## monoclinic UCu2P2O10 (space group C2/m, no. 12)
r2SCAN results
maximum local spin moment: 0.715 Bohr magnetons

## LiCN4H2O (space group P-1), sheet, 2 layers
HSE12 results
calculated bandgap: 5.94 eV